{"formula": "HfIr3", "sg": "Pm-3m", "xc": "LDA", "formation energy [eV/atom]": -0.8}
{"formula": "TaMoCN", "sg": "P-3m1", "xc": "PET-MAD-S 1.6 (machine-learned potential)", "formation energy [eV/atom]": -0.5}
{"formula": "LuInF4", "sg": "C2/c", "xc": "r²SCAN+SOC", "formation energy [eV/atom]": -3.5}
{"formula": "MgZn3STe2Se", "sg": "Pmm2", "xc": "PET-OMAD-S (machine-learned potential)", "formation energy [eV/atom]": -0.6}
{"formula": "RhPt5", "sg": "C2/m", "xc": "r²SCAN+SOC", "remark": "doubtful: it includes the strain energy of another functional's geometry", "formation energy [eV/atom]": 0.0}
{"formula": "MgSr2Zn", "sg": "P4/mmm", "xc": "MACE-MPA-0 (machine-learned potential)", "formation energy [eV/atom]": -0.1}
{"formula": "Ca2CuSi", "sg": "Amm2", "xc": "r²SCAN", "formation energy [eV/atom]": -0.4}
{"formula": "AsCl2Br", "sg": "P1", "xc": "RPA@r²SCAN", "remark": "doubtful: it includes the strain energy of another functional's geometry", "formation energy [eV/atom]": -0.7}